formula, symmetry, theory, energy of formation [eV per atom]
AuPt4, "C2/m, monoclinic", PET-OMat-S (machine-learned potential), 0.0
Ag2HSeI, "P21/m, monoclinic", PBEsol, -0.1